Task: estimate the B3LYP-D4/C-PCM result for the fourth TS on the aqueous pathway for F⁻-induced Si–Ge bond cleavage in the SiH<sub>2</sub>(GeH<sub>3</sub>)–GeH<sub>3</sub> cluster representing SiGe (2 further explicit waters, etchant at 1 mol/L, associative path; at this point: H transfer).
Answer: d(Si–Ge) for the bond to the leaving group 4.247 Å and imaginary-mode frequency ν<sub>i</sub> (magnitude) 1248 1/cm

Q: What does B3LYP-D4/C-PCM give for the first intermediate of H<sub>2</sub>SO<sub>5</sub>-mediated aqueous oxidation of the Si-Ge bond in SiH(GeH<sub>3</sub>)(OH)-GeH<sub>3</sub>, a cluster representing SiGe (3 further explicit waters, etchant at 1 mol/L, its parts already together, multistep oxidation; at this point: adduct)?
A: The d(Si–Ge) for the bond to the leaving group is 2.393 Å.

Task: estimate the B3LYP-D4/C-PCM result for the second TS in the Si-Ge bond-breaking reaction of the SiGe model cluster Si(GeH<sub>3</sub>)<sub>2</sub>(OH)-GeH<sub>3</sub> with NH<sub>2</sub>O⁻(aq) (3 further explicit waters, etchant at 1 mol/L, associative path; at this point: Si-Ge breaks) (remark: the vibrations don't confirm a saddle).
Answer: d(Si–Ge) for the bond to the leaving group 3.166 Å and imaginary-mode frequency ν<sub>i</sub> (magnitude) 26 1/cm

Q: What does B3LYP-D4/C-PCM give for transition state 1 in the aqueous-phase Si–Ge scission of the SiGe model cluster Si(OH)<sub>2</sub>F-GeH<sub>3</sub> by HF (3 further explicit waters, etchant at 1 mol/L, associative path; at this point: Si-F forms and 2 H transfers)?
A: The d(Si–Ge) for the bond to the leaving group is 2.377 Å, the imaginary-mode frequency ν<sub>i</sub> (magnitude) is 166 1/cm, the Si···F distance for the bond being formed is 2.271 Å and the attack angle relative to the bond to the leaving group is 81 deg.

Task: estimate the B3LYP-D4/C-PCM result for the first intermediate in the cleavage of the Si–Ge bond of the SiGe cluster model SiH(GeH<sub>3</sub>)(SiH<sub>3</sub>)-GeH<sub>3</sub> by OH⁻ in water (3 further explicit waters, etchant at 1 mol/L, associative path; at this point: adduct).
Answer: d(Si–Ge) for the bond to the leaving group 2.889 Å, Si–O distance to the incoming group 1.781 Å and bond angle between the newly attached and departing groups 176 deg

Task: estimate the B3LYP-D4/C-PCM result for the second transition state of Si-Ge bond rupture in SiH<sub>2</sub>(OH)-GeH<sub>3</sub>, modelling SiGe, by OH⁻(aq) with N(CH<sub>3</sub>)<sub>4</sub>⁺(aq) (3 further explicit waters, etchant at 1 mol/L, its parts already together, associative path; at this point: Si-Ge breaks).
Answer: d(Si–Ge) for the bond to the leaving group 2.711 Å and imaginary-mode frequency ν<sub>i</sub> (magnitude) 45 1/cm

Q: What does B3LYP-D4/C-PCM give for the third transition state in the aqueous cleavage of the Si-Ge bond of SiH(OH)2-GeH3 (a cluster model of SiGe) by water (helped by H3PO4) (3 further explicit waters, etchant at 1 mol/L, associative path; at this point: H transfer)?
A: The d(Si–Ge) for the bond to the leaving group is 4.735 Å and the imaginary-mode frequency ν<sub>i</sub> (magnitude) is 804 1/cm.

Q: What does B3LYP-D4/C-PCM give for the fourth transition state (TS4) of OH⁻ attack on the Si-Ge bond of the SiGe model cluster SiF<sub>3</sub>-Ge(SiH<sub>3</sub>)<sub>3</sub> in water (3 further explicit waters, etchant at 1 mol/L, associative path; at this point: H transfer)?
A: The d(Si–Ge) for the bond to the leaving group is 4.322 Å and the imaginary-mode frequency ν<sub>i</sub> (magnitude) is 478 1/cm.

Task: estimate the B3LYP-D4/C-PCM result for transition state 2 for oxidative attack of aqueous H<sub>2</sub>O<sub>2</sub> on the Si-Ge bond of the SiGe model cluster SiF<sub>3</sub>-Ge(GeH<sub>3</sub>)<sub>3</sub> (3 further explicit waters, etchant at 1 mol/L, multistep oxidation; at this point: Ge-O forms, Si-Ge breaks, O-O breaks and H transfer).
Answer: d(Si–Ge) for the bond to the leaving group 2.501 Å and imaginary-mode frequency ν<sub>i</sub> (magnitude) 461 1/cm

Q: What does B3LYP-D4/C-PCM give for the first intermediate in the cleavage of the Si–Ge bond of the SiGe cluster model Si(OH)<sub>3</sub>-GeH<sub>3</sub> by NH<sub>2</sub>O⁻ in water (3 further explicit waters, etchant at 1 mol/L, associative path; at this point: adduct)?
A: The d(Si–Ge) for the bond to the leaving group is 2.418 Å.

Task: estimate the B3LYP-D4/C-PCM result for the Si-Ge bond oxidation intermediate of Si(OH)F<sub>2</sub>-GeH<sub>3</sub> (cluster model of SiGe) with H<sub>2</sub>O<sub>2</sub> in aqueous solution (3 further explicit waters, etchant at 1 mol/L, multistep oxidation; at this point: adduct).
Answer: d(Si–Ge) for the bond to the leaving group 2.409 Å

Q: What does B3LYP-D4/C-PCM give for the first intermediate in the aqueous oxidation of the Si-Ge bond of Si(OH)3-Ge(GeH3)3 (a cluster model of SiGe) by peracetic acid (3 further explicit waters, etchant at 1 mol/L, multistep oxidation; at this point: adduct)?
A: The d(Si–Ge) for the bond to the leaving group is 2.437 Å.

Q: What does B3LYP-D4/C-PCM give for the second transition state in the aqueous cleavage of the Si-Ge bond of Si(GeH3)2(OH)-GeH3 (a cluster model of SiGe) by F⁻ with NH4⁺ (3 further explicit waters, etchant at 1 mol/L, its parts already together, associative path; at this point: Si-Ge breaks)?
A: The d(Si–Ge) for the bond to the leaving group is 3.040 Å and the imaginary-mode frequency ν<sub>i</sub> (magnitude) is 41 1/cm.

Task: estimate the B3LYP-D4/C-PCM result for the first transition state in the aqueous cleavage of the Si-Ge bond of Si(GeH3)3-GeH3 (a cluster model of SiGe) by OH⁻ with N(CH3)4⁺ (3 further explicit waters, etchant at 1 mol/L, its parts already together, associative path; at this point: Si-O forms).
Answer: d(Si–Ge) for the bond to the leaving group 2.470 Å, imaginary-mode frequency ν<sub>i</sub> (magnitude) 124 1/cm, Si···O distance for the bond being formed 2.311 Å and attack angle relative to the bond to the leaving group 179 deg